When rock-salt CaO (space group Fm-3m, #225) (-1% (110) biaxial strain) is calculated with PET-OMat-S+D3(BJ) (machine-learned potential), the frequency of the lowest Γ-point optical mode (negative values denote imaginary frequencies) is 277.5 cm^-1.
We ran PBEsol on Ag2NaKTe2 (space group P-3m1, #164) and found that its frequency of the lowest Γ-point optical mode (negative values denote imaginary frequencies) is 29.57 cm^-1.